{"formula": "monoclinic BaZn2(PO4)2", "sg": "P2_1/c, no. 14", "case": "interstitial Zn", "xc": "DD-RSH-CAM", "remark": "further charges may be stable", "transition level ε(0/2+) measured from the VBM [eV]": 5.56, "transition level ε(0/2+) measured down from the CBM [eV]": 3.33}
{"formula": "trigonal yttrium trifluoride", "sg": "P-3c1, no. 165", "case": "interstitial F", "xc": "r2SCAN with HSE06 band edges", "transition level ε(0/+) measured from the VBM [eV]": 0.82, "transition level ε(0/+) measured down from the CBM [eV]": 9.20, "transition level ε(-/0) measured from the VBM [eV]": 2.35, "transition level ε(-/0) measured down from the CBM [eV]": 7.67}
{"formula": "α-quartz germania", "case": "Hf dopant on a Ge site adjacent to a N dopant on an O site", "xc": "HSE06", "total magnetic moment in charge state +1 [μB]": 2, "total magnetic moment in charge state 0 [μB]": 1, "total magnetic moment in charge state -1 [μB]": 0}
{"formula": "rhombohedral ScSbSe3", "sg": "R3m, no. 160", "case": "Sc-on-Sb antisite defect, growth conditions giving the lowest defect formation energy", "xc": "r2SCAN+rVV10 with HSE06 band edges", "formation energy E_f of the defect with charge 0 for a Fermi level at the top of the valence band [eV]": 0.05}
{"formula": "tetragonal Zn3Al5", "sg": "P4/mmm, no. 123", "case": "(104) surface plane, Zn3Al5 termination above Zn3Al5", "xc": "r²SCAN", "isotropic surface stress f (tensile positive) [N/m]": 2.4}
{"formula": "cubic Ag2O", "sg": "Pn-3m", "case": "Eu on Ag's site", "xc": "r2SCAN with HSE06 band edges", "remark": "further charges may be stable", "transition level ε(+/2+) measured from the VBM [eV]": 0.18, "transition level ε(+/2+) measured down from the CBM [eV]": 0.96, "transition level ε(0/+) measured from the VBM [eV]": 1.12, "transition level ε(0/+) measured down from the CBM [eV]": 0.02}
{"formula": "LaAgOTe", "sg": "P4/nmm", "case": "V on La's site", "xc": "HSE06", "transition level ε(-/0) measured from the VBM [eV]": 0.78, "transition level ε(-/0) measured down from the CBM [eV]": 1.61, "transition level ε(2-/-) measured from the VBM [eV]": 2.25, "transition level ε(2-/-) measured down from the CBM [eV]": 0.15}
{"formula": "FeC6H2O4N2·2H2O", "sg": "P-1", "case": "(100) surface, ending in H (out of H2O) over HO (out of H2O) and O, from the bulk band edges", "xc": "HSE06", "ionization potential [eV]": 5.0}
{"formula": "monoclinic Ga2Se5", "sg": "C2/m, no. 12", "case": "missing Se atom, on the 4i (0.41, 0, 0.12) site", "xc": "r2SCAN+rVV10 with HSE06 band edges", "remark": "By its imaginary polar vibration the perfect crystal would distort at 0 K, and these numbers are for the undistorted form", "zero-phonon transition energy for hole capture by the q = -1 defect [eV]": 0.94, "relaxation energy for hole capture in charge state -1 [eV]": 0.73, "average vibrational quantum for hole capture by a center of charge -1 [meV]": 12, "lower bound on the electron–phonon coupling strength (Huang–Rhys S) for hole capture at defect charge -1": 61.4, "ΔEb (classical, nonradiative hole capture, q = -1) [eV]": 0.01}
{"formula": "baddeleyite (zirconium dioxide)", "case": "Ca dopant on a Zr site adjacent to a F dopant on an O site", "xc": "HSE06", "Eb for EF = Ev + Eg/2 (energy cost of separating the pair) [eV]": 0.87, "Eb for n-type limit, EF = Ec (energy cost of separating the pair) [eV]": 0.74}
{"formula": "triclinic calcium pyrovanadate", "sg": "P-1, no. 2", "case": "(001) surface plane, O termination above O and CaO, from the bulk band edges", "xc": "HSE06", "conduction band minimum below the vacuum level [eV]": 3.3}
{"formula": "Sr0.754Ca0.246O", "sg": "Fm-3m, no. 225", "case": "configurationally random alloy", "xc": "HSE06", "computed band gap with SOC [eV]": 4.86, "computed minimum vertical gap between the valence and conduction bands [eV]": 5.03, "computed band-gap bowing [eV]": 0.22}
{"formula": "Y0.267Ge0.733Te", "sg": "Fm-3m, no. 225", "case": "configurationally random alloy", "xc": "HSE06", "remark": "The cell didn't keep the structure that is given, since its atoms moved up to 1.3 Å from their sites, so its values are those of a distorted form", "computed energy band gap [eV]": 0.2}
{"formula": "AgIn0.5Al0.5Te2", "sg": "I-42d", "case": "random alloy", "xc": "HSE06", "computed energy band gap [eV]": 1.5}
{"formula": "Sr3CaPd2", "sg": "C2/m", "xc": "r2SCAN+rVV10", "exfoliation energy (E_exf) [meV Å⁻²]": 46.3, "exfoliation energy E_exf [meV atom⁻¹]": 210, "monolayer DOS at EF [per eV per atom]": 0.63, "work function of the layer [eV]": 2.80, "layer height h from lowest to highest nucleus [angstrom]": 5.15}
{"formula": "orthorhombic ZrSnSe2S2", "sg": "Pmn2_1, no. 31", "xc": "HSE06", "computed electronic band gap of a single layer [eV]": 0.65}